Q: What does HISS give for Ga4AlBN4Bi2 [Cm]?
A: The calculated bandgap is 0.00 eV.

Task: estimate the N12-SX result for WMoNb2O10 [P-4m2].
Answer: calculated bandgap 0.00 eV